According to r2SCAN+rVV10, a surface Y atom (bonded to 5 O, and to F of the adsorbate; 1.5 Å below the adsorbate-free surface's top heavy atom) beside reacted hexafluoroacetylacetone (enol) (split into C5HF6O2 (on Y) and H (on O)) on fluorinated bixbyite Y2O3(111), with 3.1 bridging F per nm² (coverage 0.52 per nm²) (remark: other products may be lower) has a shortest Y–O bond length of 2.23 Å, a d_max(Y–O) of 2.29 Å and an Y–F bond length to the adsorbate of 2.61 Å.